First-principles data

Task: estimate the r2SCAN+rVV10 result for the band of the Si-O stretch of OH bonded to Si (mixed with the bend of OH bonded to Si; motion of the slab's own bonds; the lower in wavenumber of 2 such; 2 modes per cell) at the reacting site before the step O-SiMe3* + AlMe2(OiPr) → O-AlMe(OiPr)* + SiMe4 (earlier: SiMe3(NMe2) binds at O-H and loses NMe2 as HNMe2) on α-cristobalite SiO2(101) with 4.9 single silanols per nm² (1.6 nm² cell) (remark: such values missed their lab check in r2SCAN+rVV10).
Answer: harmonic frequency ω of the band's lowest-frequency mode 897 1/cm, harmonic wavenumber of the highest mode in the band 912 1/cm, harmonic wavenumber for polarization perpendicular to the surface 909 1/cm and ν̃_harm for in-plane polarised light 903 1/cm